Computed values

single Si vacancy at the Si-terminated (10-10) surface of C40 TaSi2, terminating atoms displaced, lowest energy found at the periodicity of the truncated bulk by PBEsol + transition-state theory with r2SCAN vibrations (remark: the same calculation in r2SCAN missed its lab check on pure metals' adatoms; a lower form of the defect may exist; this form of the face wouldn't be stable in equilibrium) -> decimal logarithm of the defect diffusivity in cm²/s for surface migration across [010] at 300 °C -20.1
amorphous Ga-Zn oxide (Ga:Zn = 1:5), O atom (bonded to 3 Zn at 1.90 to 1.94 Å) (the lower in coupling of 2 such), defect-free, quenched sample 1 by LAK on r2SCAN geometries (remark: such values missed their lab check; a learned potential made the glass; the sign means little, as η is near 1) -> ¹⁷O QCC (C_Q) -2.19 MHz
amorphous indium gallium oxide with an atomic In:Ga ratio of 1:2, Ga atom (bonded to 5 O; 3.60 Å from the defect) at an O vacancy holding two H (charge +2; as one H on metal and a hydroxyl; the missing O was bonded to 4 Ga; nearest metals Ga at 1.8 Å, Ga at 2.0 Å, Ga at 2.2 Å, Ga at 2.2 Å and Ga at 3.3 Å) by LAK on r2SCAN geometries (remark: such values missed their lab check; a learned potential made the glass) -> ⁷¹Ga C_Q -23.1 MHz
the gas-phase dissociative ionization e⁻ + Au(CNMe) → Au + CNMe⁺ + 2 e⁻, CNMe: methyl isocyanide by B2GP-PLYP-D3(BJ)//ωB97X-D3(BJ) (remark: not checked against measurements) -> 0 K thermochemical threshold energy 12.29 eV
SiBrN(CH3)2 adsorbed on Si-terminated hexagonal MoSi2(10-11) by rev-vdW-DF2 -> Bader charge on the adsorbate (net) -0.44 e, change in work function due to adsorption of one adsorbate per 1.07 nm² -0.62 eV, upper end of the adsorbate's harmonic vibrational spectrum 3030 cm-1
BaRh2Ge2 (I4/mmm), r2SCAN structure by LAK -> average Fermi velocity 6.45 ×10⁵ m/s
compacted amorphous SiO2, one HCl molecule, most stable site in a single supercell, center 2.38 Å from the nearest unperturbed host atom, shortest guest–host distance d(H–O) = 1.89 Å by PBE0-D3(BJ) on r2SCAN+rVV10 geometries (remark: not checked against measurements; the glass is a bond-switching model; for the intact gas, which may also react with the glass) -> solution energy E_sol (gas-phase reference, negative = bound) 0.27 eV
gaseous Ru(O)H2, name: dihydridooxoruthenium by ωB97M-V//ωB97X-D3(BJ) (remark: not checked against measurements) -> vertical ionization energy 9.31 eV, adiabatic ionisation potential (AIP) for forming the rearranged cation 7.85 eV, vertical electron affinity 1.30 eV, electron affinity (adiabatic) 1.76 eV, vertical electron detachment energy of the anion 2.16 eV
molecular O2 trapped interstitially in an amorphous In/Ga/Zn oxide, In:Ga:Zn = 1:4:1, void-adjacent site where it sits as triplet O2 in charge state 0, one O not bonded to any metal, the other bonded to In at 2.62 Å by DFT (r2SCAN) (remark: a learned potential made the glass; not checked against measurements, and a related check on crystals missed; one site in one model) -> trap depth Ec − Et (-1/-2) 0.65 eV
amorphous InGaZnO4 with an O vacancy, number of atoms: 168, sample index: 5 by r2SCAN + transition-state theory (remark: a learned potential made the glass; not checked against measurements; corrected for the glass's own relaxation) -> lg(D / cm² s⁻¹) at 100 °C for q = +2 -17.8, lg(D / cm² s⁻¹) at 200 °C for q = +2 -14.4, lg(D / cm² s⁻¹) at 300 °C for q = +2 -12.1, lg(D / cm² s⁻¹) at 400 °C for q = +2 -10.5
amorphous InGaZnO_x (In/Ga/Zn molar ratio 1/1/2), Zn atom (bonded to 4 O; 3.85 Å from the defect) at interstitial H (charge -1; as H on metal; nearest metals Zn at 1.7 Å, Zn at 1.9 Å, In at 2.2 Å, Zn at 2.7 Å and Ga at 3.5 Å) by DFT (r2SCAN) (remark: such values missed their lab check; a learned potential made the glass; usually not the lowest form at this charge; the sign means little, as η is near 1) -> C_Q (e²qQ/h) of ⁶⁷Zn 29.0 MHz, quadrupolar asymmetry parameter ηQ 1
Ir(111)-supported Ir4 cluster, lowest total energy among the structures sampled, no cluster-surface reaction by RPBE (remark: the same calculation in r2SCAN+rVV10 missed its lab check; a larger cell may hold a lower, longer shape) -> island binding energy per atom with respect to well-separated adatoms (> 0 if bound) 0.59 eV, energy cost of splitting off one atom as an isolated adatom 0.62 eV, formation energy per metal atom (reference: bulk metal) 1.22 eV, per-atom atomization energy of the supported cluster, to free atoms and the bare surface 5.31 eV, fragmentation energy, N → 2 + 2 atoms, both fragments adsorbed 1.01 eV
Ga in place of one Co atom 4.3 Å below the Co/Si-terminated CoSi(100) surface by rev-vdW-DF2 -> height of Ga relative to the top atomic plane of the clean surface -4.32 Å, off-center displacement of Ga 0.04 Å, distance from the gallium atom to its nearest silicon neighbor 2.49 Å, distance from the gallium atom to its nearest cobalt neighbor 2.56 Å, Ga Bader charge 0.30 e, maximum displacement of the host atoms 0.22 Å
amorphous gallium zinc oxide with an atomic Ga:Zn ratio of 1:1, H atom (neighbours Ga at 1.73 Å (which has 3 O), Zn at 1.84 Å (3 O); nearest O at 2.63 and 2.65 Å) at an O vacancy holding one H (charge 0; as H on metal; the missing O was bonded to 2 Ga and 2 Zn; nearest metals Ga at 1.6 Å, Ga at 1.7 Å, Zn at 2.1 Å, Zn at 2.4 Å and Zn at 2.9 Å) by LAK on r2SCAN geometries (remark: a learned potential made the glass; this form is never the stable one in HSE06) -> s-orbital spin population in the atom's PAW sphere 0.064 electrons
isolated neutral Sc–Pd atom pair, best candidate found for the electronic ground state by scalar-relativistic r2SCAN -> HOMO energy at 1.2 Å -3.04 eV, HOMO energy at 1.3 Å -2.99 eV, HOMO energy at 1.4 Å -3.20 eV, HOMO energy at 1.5 Å -3.27 eV, HOMO energy at 1.6 Å -3.33 eV, HOMO energy at 1.8 Å -3.45 eV
Pca2₁ Hf0.5Zr0.5O2 with 6.25% Ga on cation sites, compensated by vacancies on 1.56% of O sites, zero pressure, single Hf15Zr15Ga2O63 SQS realization, uniform (no nucleation or domain walls) switching through the tetragonal phase by DFT (PBEsol) (remark: the same calculation in r2SCAN+rVV10 missed its lab check; the tetragonal structure is distorted; real films switch at far lower fields) -> intrinsic coercive field for forward switching, from the steepest slope of the energy path 8.4 MV/cm, backward intrinsic coercive field (maximum-slope estimate from the switching path) 5.1 MV/cm
pre-reactive complex for the protonolysis reaction RhCl3 + N2H4 → Rh(NH2NH)Cl2 + HCl in the gas phase, S = 0 by r2SCAN-D4//ωB97X-D3(BJ) (remark: not checked against measurements; a ground state's spin is unsure) -> enthalpy relative to the separated reactants at 298 K -193.9 kJ/mol
Si–N bond-breaking reaction of Si(NHSiH3)3-NH2 (a cluster representing silicon nitride) with HF and HCl in water, 3 more waters included explicitly, 1 mol dm⁻³ etchant with its components already associated, proceeds associatively by r2SCAN-D4/SMD//B3LYP-D4 (remark: this method missed its lab check; the change with temperature is unreliable; ωB97M-V's Si-N barriers are far below those from measured etch rates) -> log10 of the per-bond transition state theory rate in s⁻¹ at 80 °C with 1 M preformed etchant complex 7.1
gaseous HfF(NH2), name: amidofluorohafnium by ωB97M-V without VV10//ωB97X-D3(BJ) (remark: the spin-orbit correction may lower a closed shell slightly too much) -> dipole moment 2.40 D
rearranged form of bare β-Si3N4(0001), after replacing 2 N by 3 O at 2.7 places per nm², 1.50 nm² slab cell by r2SCAN+rVV10 (remark: a rebuilt layer, which a real surface needn't reach) -> broken back-bond count per simulation cell 3
reaction 2 Rh(acac)(CO)2(g) + 9 AlH(CH3)2(g) → Rh2Al9(s) + 2 CH3CCC(CH3)O(g) + 8 C2H2(g) + 6 CO(g) + 49/2 H2(g), acac: acetylacetonate by RPBE//rev-vdW-DF2 (remark: this method missed its lab check, putting depositions too far uphill) -> electronic reaction energy ΔEr 25.82 eV, ΔG_rxn (200 °C, each gas at 1 bar) 5.54 eV, ΔG_rxn (300 °C, each gas at 1 bar) 2.14 eV, ΔG_rxn (400 °C, each gas at 1 bar) -1.28 eV
wurtzite cadmium sulfide (No. 186), Ga-for-Cd substitution, best-case growth conditions for incorporation, μ_Ga = 0 eV and μ_Cd = -0.02 eV with the elemental standard states as zero by r2SCAN+rVV10 with HSE06 band edges + a hydrogenic model with r2SCAN's band mass (remark: not checked against measurements) -> charge-state 0 formation energy (EF at the VB maximum) 0.62 eV
gas-phase dissociative electron attachment e⁻ + Co(CO)(NO)(NCMe) → Co(CO)(NCMe)⁻ + NO, NCMe: acetonitrile by B2GP-PLYP-D3(BJ)//ωB97X-D3(BJ) (remark: not checked against measurements; a ground state's spin is unsure) -> 0 K thermochemical threshold energy 1.33 eV
S substituting for Si at the Σ3 (112)[1-10] symmetric tilt grain boundary in fluorite CoSi2, solute coverage of 0.96 nm⁻² by DFT (r2SCAN) (remark: not checked against measurements) -> segregation energy at the most favorable site relative to the corresponding bulk CoSi2 site, negative if segregating -0.22 eV